DFT results

| Formula | Symmetry | Case | Method | Remark | Result |
|---|---|---|---|---|---|
| Ca₃VN₃ | No. 63 | point defect Ti_V, 1 in 4 | TM | - | calculated gap between filled and empty levels 0.034 eV |
| Ba₄In₄AsP₃ | No. 6 | - | SevenNet-0 (machine-learned potential) | - | transverse speed of sound in a polycrystal 1.654 km/s; elastic Debye temperature 173.4 K |
| Ti₅NbAl₂C₄ | No. 156 | point defect V_Al× (next to 6 Al and 6 Ti), 48-atom cell | DFT (r2SCAN) | - | mean outward shift of the defect site's first shell of neighbours 0.004 Å; largest shift of a host atom 0.066 Å |
| V₁₃Mo₃ | No. 38 | point defect v_V× (site 3 of 7), 32-atom cell | WC | - | density of states within about 0.4 eV of the Fermi level 1.316 states/eV per atom |
| Pb2CdSeTe2 | C2/m | (110) surface, 4.2 Å film | WC | - | electron affinity 3.31 eV |
| CaNiGa₆ | No. 123 | point defect Al_Ga (9-fold site), 1 in 24 | DFT (PBEsol) | - | density of states within about 0.4 eV of the Fermi level 0.277 states/eV per atom |
| CrMnNi₄ | No. 38 | - | DFT (PBEsol) | doubtful | density 8.964 g/cm³; mean distance to the nearest neighbour 2.444 Å; lattice constant a 4.012 Å; lattice constant b 2.446 Å; lattice constant c 12.90 Å; mean distance from Ni to its 12 nearest neighbours 2.462 Å |
| Ba₂Sr₂PBr₅ | No. 71 | - | DFT (PBEsol) | - | energy of formation -2.06 eV per atom |